First-principles data

crystal	system	theory	remark	result
migration of Ti atoms along the symmetric Σ7 [1̄11] tilt grain boundary on the (321) plane in fcc Al	-	DFT-r2SCAN	this method missed its lab check; metastable, as the host can rebuild around the defect	Q = E_f + E_m along [1̄11] (E_f = 0 if no defect must form) 1.55 eV; Q = E_f + E_m along [14̄5] (E_f = 0 if no defect must form) 1.55 eV; activation energy difference relative to bulk diffusion, along the easiest direction -0.77 eV; difference between grain-boundary and bulk activation energies plus segregation energy (lowest-barrier direction) -0.81 eV
bulk diffusion of C in Rh	-	rev-vdW-DF2	the same calculation in r2SCAN missed its lab check	activation energy of diffusion, E_a, with any defect formation energy included 1.65 eV
F diffusion along the Σ5 (001) twist grain boundary in bcc Mo	-	DFT-PBEsol	the same calculation in r2SCAN missed its lab check	Q = E_f + E_m along [310] (E_f = 0 if no defect must form) 0.63 eV; Q = E_f + E_m along [1̄30] (E_f = 0 if no defect must form) 0.63 eV; activation energy difference relative to bulk diffusion, along the easiest direction -0.02 eV; difference between grain-boundary and bulk activation energies plus segregation energy (lowest-barrier direction) -2.30 eV
O diffusion along the coincidence interface of Rh(111) with N-terminated TiN(111)	matched at 16:13 surface cells, rotated by 13.9°, TiN strained by -0.4% and -0.4%	DFT-r2SCAN	this method missed its lab check; an idealized interface; metastable, as the host can rebuild around the defect	Q = E_f + E_m along [1̄01] (E_f = 0 if no defect must form) 1.86 eV; Q = E_f + E_m along [12̄1] (E_f = 0 if no defect must form) 1.86 eV; activation energy difference relative to bulk diffusion, along the easiest direction 0.33 eV; difference between grain-boundary and bulk activation energies plus segregation energy (lowest-barrier direction) -0.88 eV
Ag diffusion along the Σ17 (410)[001] symmetric tilt grain boundary in fcc Cu	-	DFT-PBEsol	the same calculation in r2SCAN missed its lab check; may depend on the cell's width	Q = E_f + E_m along [001] (E_f = 0 if no defect must form) 1.45 eV; activation energy difference relative to bulk diffusion, along the easiest direction -0.47 eV; difference between grain-boundary and bulk activation energies plus segregation energy (lowest-barrier direction) -1.31 eV
P diffusion along the (21-31) twin boundary in hcp Ru	-	RPBE	the same calculation in r2SCAN missed its lab check	Q = E_f + E_m along [1̄21̄3̄] (E_f = 0 if no defect must form) 1.38 eV; activation energy including any defect formation (in the plane, perpendicular to [-12-1-3]) 2.04 eV
C diffusion along the Σ9 (221)[1-10] symmetric tilt grain boundary in fcc Ir	-	DFT-r2SCAN	this method missed its lab check	Q = E_f + E_m along [11̄0] (E_f = 0 if no defect must form) 0.63 eV; Q = E_f + E_m along [114̄] (E_f = 0 if no defect must form) 2.29 eV; activation energy difference relative to bulk diffusion, along the easiest direction -0.92 eV; difference between grain-boundary and bulk activation energies plus segregation energy (lowest-barrier direction) -2.66 eV
O diffusion along the Σ9 (221)[1-10] symmetric tilt grain boundary in bcc W	-	RPBE	the same calculation in r2SCAN missed its lab check	Q = E_f + E_m along [11̄0] (E_f = 0 if no defect must form) 1.38 eV; Q = E_f + E_m along [114̄] (E_f = 0 if no defect must form) 1.38 eV; activation energy difference relative to bulk diffusion, along the easiest direction 1.17 eV; difference between grain-boundary and bulk activation energies plus segregation energy (lowest-barrier direction) -2.10 eV
Ru transport along the coincidence interface of Cu(111) with TaN(0001) of WC type, Ta-terminated	matched at 4:3 surface cells, rotated by 30°, TaN strained by -0.6% and -0.6%	DFT-r2SCAN	this method missed its lab check; an idealized interface; may depend on the cell's width	Q = E_f + E_m along [1̄01] (E_f = 0 if no defect must form) 1.75 eV; Q = E_f + E_m along [12̄1] (E_f = 0 if no defect must form) 1.75 eV; activation energy difference relative to bulk diffusion, along the easiest direction -0.64 eV; difference between grain-boundary and bulk activation energies plus segregation energy (lowest-barrier direction) -1.69 eV